Simulation summary

r2SCAN meta-GGA gives amorphous Hf80Y11Ti9 oxide (remark: a learned potential made the glass) an ε(0) of 19.0.